{"formula": "theta-Al2O3", "case": "(F_O + F_O) complex, charge +1, spin 1/2, on the O site with 3 Al at a mean 1.83 Å and the O site with 3 Al at a mean 1.79 Å, about C1 symmetry", "xc": "r2SCAN on HSE06 geometries", "remark": "this charge is never the stable one", "total spin population on the Al atoms [electrons]": 0.60, "total spin population on the F atoms [electrons]": 0.17, "total spin population on the O atoms [electrons]": 0.23}